DFT results

CuMoO4 (space group Cmcm, orthorhombic) was studied in PBEsol, where its largest on-site spin moment equals 0.608 μ_B.